Calculations on amorphous Y0.8Al0.2O1.5/GaAs with dielectric-dependent PBE0 (remark: a learned potential made the glass; this method failed its lab check) yield a computed Eg of the dielectric of 6.095 eV.